Simulation summary

formula & symmetry & case & functional & remark & ω$_{max}$(Γ) [cm^-1] \\
\hline
Zn$_3$HgSe$_3$Te & R3m & - & r2SCAN & without LO-TO splitting & 232 \\
Hf2ScN & P63/mmc & +2.4% uniaxial strain along [11-20], other dimensions held & PBEsol & without LO-TO splitting & 497 \\
Pb2CdSn2S5 & R-3m & - & r2SCAN & without LO-TO splitting & 242 \\
Ba2Mg2P2O & I4/mmm & - & MACE-MPA-0 (machine-learned potential) & without LO-TO splitting & 274 \\
Ba$_2$N$_2$H & C2/c & -2% biaxial strain in the (001) plane & r2SCAN & without LO-TO splitting & 1315 \\
IrCuK$_2$H$_6$ & P$\bar{3}$m1 & - & r2SCAN & without LO-TO splitting & 1971 \\
In$_2$CsRbSe$_4$ & P$\bar{6}$m2 & on the lattice of RbCsSc2Se4 & r2SCAN & without LO-TO splitting & 218 \\
ScGaAl2N4 & Cmmm & +1.5% uniaxial strain along [100] & HSE06 & without LO-TO splitting & 768 \\